Calculated properties

| compound | space group | system | functional | phonon-limited resistivity at 300 K [μΩ cm] |
|---|---|---|---|---|
| BaZnCuSi | R3m, no. 160 | - | r²SCAN | 58.2 |
| CaPtAuIn | R3m, no. 160 | on the lattice of SrPtAuIn | r²SCAN | 28.8 |